We ran DFT-r2SCAN on interstitial C in β-Ga2O3 (C2/m) (charge +2, atom: O with 1 C at 1.31 Å and 1 Ga at 1.99 Å, 1.3 Å from the defect) and found that its O Bader charge q (ground state) is -1.26 e and its Bader charge difference Δq of O (defective minus pristine crystal) is 0.04 e.
We ran rev-vdW-DF2 with HSE06 band edges on Be on Cu's site in Cu2O (Pn-3m) (with the pure elements as reservoirs) (remark: not checked against measurements) and found that its midgap formation energy is -1.61 eV and its equilibrium charge state for a mid-gap Fermi level is 1 e.
We ran HISS on interstitial Ta (Ta_i) in baddeleyite-type hafnium dioxide (net spin 0 μB at charge +3 and 1 μB at charge +2) (remark: the spin is unsure; a lower electronic state was found; the host also self-traps holes; such values missed their lab check) and found that its vertical emission energy for radiative capture of a hole by the defect in charge state +2 is 3.01 eV and its vertical photoionization energy for hole emission from charge state +3 is 5.04 eV.
We ran DFT-HSE06 on B incorporated on the C sublattice (B_C) in 4H-silicon carbide (P6_3mc) (4H polytype, charge +1, spin 1, on the quasi-cubic site of C, about Cs symmetry, nucleus: Si with 3 C at 1.87 to 1.88 Å and 1 B at 2.01 Å, 2.01 Å from the atom with the most spin) (remark: the ground state is unsure; the isotropic part lacks core polarization) and found that its isotropic ²⁹Si hyperfine parameter A_iso is 4.39 MHz and its b(²⁹Si) (A∥ = a + 2b) is -9.30 MHz.
When the etch step *WBr + *Br → WBr2(g) (the W is an adatom, and takes Br from the terrace) on W(110) with a terrace Br coverage of 0.9 nm⁻² (1.13 nm² cell) is calculated with RPBE//r2SCAN+rVV10 (remark: not checked against measurements; a higher saddle may lie on the way), the reverse barrier from the adsorbed products is 0.56 eV.
When an In atom (bonded to 6 O; 2.71 Å from the defect) at interstitial H (charge -1; as a hydroxyl; nearest metals Ga at 2.4 Å, Zn at 2.5 Å, Zn at 2.6 Å, In at 2.7 Å and In at 2.8 Å) in amorphous InGaZnO4 generated with a cooling rate of 3 K/ps is calculated with DFT-r2SCAN (remark: such values missed their lab check, which had only other elements; a learned potential made the glass; metals trap two of the electrons, and in HSE06 such forms are almost never as stable as charge +1; includes a lasting rearrangement of the glass), the ¹¹⁵In NQCC (C_Q) is 108 MHz and the quadrupolar asymmetry is 0.20.
We ran transition-state theory on rev-vdW-DF2//r2SCAN+rVV10 on MoO2Cl2 adsorbed on a full inhibitor layer of phenol (bound by phenol → C6H5O* + H*; 1.7 per nm²) on amorphous Si3N4 with 4.3 NH2 and 4.3 NH per 100 Å² of surface (1.16 nm² cell) (remark: not checked against measurements; one patch of a glass that a learned potential made; the slab has a lower form; with estimated vibrations) and found that its molecular desorption activation energy from the local Arrhenius slope at 400 °C is 1.20 eV, its log10[k_des,mol (s⁻¹)] at 250 °C is 5.9, its log10[k_des,mol (s⁻¹)] at 400 °C is 8.5 and its log10[k_des,mol (s⁻¹)] at 550 °C is 10.1.
We ran PBE0-D3(BJ)//ωB97X-D3(BJ) on the gas-phase dissociation ScCl2(NEtMe) → ScCl2 + NEtMe (remark: not checked against measurements) and found that its BDE(0 K) is 3.84 eV.
We ran rev-vdW-DF2 on the reaction Ru(acac)2(CO)2* → Ru(acac)(CO)2* + acac* on Ru(0001) (acac: acetylacetonate) (remark: DFT didn't follow the whole path) and found that its ruthenium-oxygen distance in the activated complex (bond being broken) is 2.09 angstrom, its transition-state imaginary-mode wavenumber with immobile slab atoms, sign dropped is 131 cm^-1, its transition-state net Bader charge of the adsorbate is -1.02 e and its ZPE correction to the forward barrier is 0.00 eV.
When a-InGaZnO (In:Ga:Zn = 3:2:1) with one O atom replaced by F (at an O site originally bonded to Ga at 1.85 Å, Ga at 1.88 Å, In at 2.20 Å, Fermi level at the conduction band minimum, against ½F2 and ½O2) is calculated with HSE06 (relaxed in HSE06) (remark: a learned potential made the glass; not checked against measurements; one site in one model), the ΔEf (charge +1) is -0.68 eV and the ΔEf (charge -1) is 1.45 eV.
We ran r2SCAN+rVV10 on a free-standing (211) film of 5 cation layers cut from antipolar orthorhombic (Pbca) Hf0.5Zr0.5O2 (indexed on a 10.0 × 5.2 × 5.1 Å cell, Hf and Zr in alternate planes, with 8 H2O taken up on each face per 90 Å² cell) (remark: not checked against measurements; some molecules are loosely bound and turn easily; sensitive to the arrangement of H) and found that its average bond length d of OH with 2 cation neighbors on the lower-vacuum-level side is 2.16 angstrom, its mean QTAIM charge of OH bonded to 2 cations at the surface with the lower vacuum energy level is -0.70 e, its mean Bader charge of H2O bound to no cations (at the face with the lower vacuum level) is 0.00 e, its average bond length d of H2O with 1 cation neighbor on the lower-vacuum-level side is 2.33 angstrom and its mean q_Bader of H2O bound to 1 cation (face with lower E_vac) is 0.01 e.
When the H–vacancy complex (H_i–V_Zn) in wurtzite zinc(II) oxide (P6_3mc) (charge +1, spin 1, about Cs symmetry, nucleus: Zn with 4 O at 1.94 to 2.02 Å, 2.02 Å from the atom with the most spin, mean of 2 alike) is calculated with r2SCAN on HSE06 geometries (remark: the isotropic part lacks core polarization), the isotropic part of the zinc-67 hyperfine coupling is -9.90 MHz and the axial hyperfine parameter b(⁶⁷Zn) (where A∥ = a + 2b) is 1.22 MHz.
We ran rev-vdW-DF2 on one Mo atom on free-standing monolayer 1H-NbS2 with one S vacancy in the upper face (where it lands from below) (remark: the same calculation in r2SCAN+rVV10 missed its lab check) and found that its z − z_mid, with z_mid the mid-plane of the sheet is -2.15 angstrom.
When the reaction CH3* + H* → CH4(g) (recombinative desorption) at neighbouring atoms of two dimers in one row (Ge-CH3 and Ge-H) on otherwise bare Si(001)-(2×1) (2.36 nm² cell) is calculated with transition-state theory on RPBE//r2SCAN+rVV10 (remark: r2SCAN+rVV10 missed its lab check on barriers; the reference surface relaxed to a lower form), the common logarithm of the reaction rate constant over the barrier (s⁻¹) at T = 400 °C is -1.5, the common logarithm of the reaction rate constant over the barrier (s⁻¹) at T = 600 °C is 1.8, the common logarithm of the reaction rate constant over the barrier (s⁻¹) at T = 800 °C is 3.9 and the common logarithm of the reaction rate constant over the barrier (s⁻¹) at T = 1000 °C is 5.3.
When an O atom (bonded to 3 Ga and 1 Zn; 3.14 Å from the defect) at an O vacancy holding one H (charge +1; as H on metal; the missing O was bonded to 1 Ga and 3 Zn; nearest metals Zn at 1.8 Å, Zn at 1.9 Å, Zn at 2.3 Å, Ga at 2.8 Å and Zn at 3.3 Å) in non-crystalline In–Ga–Zn oxide with [In]:[Ga]:[Zn] = 1:3:6 is calculated with DFT-r2SCAN (remark: not checked against measurements; a learned potential made the glass; without the cell's charged background, about 0.2 eV higher per unit of positive charge; with the core hole its sign may differ), the O 1s binding energy shift in the initial-state approximation, relative to the O mean in the pristine film is 0.85 eV and the O 1s BE shift (initial state only, same atom, defective minus pristine) is 0.07 eV.
When N at the Σ7 (321)[-111] symmetric tilt grain boundary in bcc Mo (interstitial, 1.08 solute atoms per nm²) is calculated with LAK + Landauer transport (remark: the same calculation in r2SCAN missed its lab check on pure metals' clean boundaries; may not be converged), the solute contribution to the specific grain boundary resistance is 0.024 fΩ m², the AR is 0.825 fΩ m², the average probability of electron reflection is 48.6 % and the G/A (Landauer) is 0.5889 ×10¹⁵ S/m².